formula	case	theory	remark	⁷¹Ga QCC (C_Q) [MHz]	ηQ
amorphous indium-gallium oxide (1:5 In:Ga)	Ga atom (neighbours O at 1.80, 1.83, 1.93 and 1.96 Å; nearest metal Ga at 2.91 Å; 2.04 Å from the defect) at an O vacancy (charge +2; the missing O was bonded to 3 Ga; nearest metals Ga at 2.0 Å, Ga at 2.2 Å, Ga at 2.3 Å, Ga at 3.2 Å and Ga at 3.9 Å)	LAK on r2SCAN geometries	such values missed their lab check; a learned potential made the glass	34.5	0.74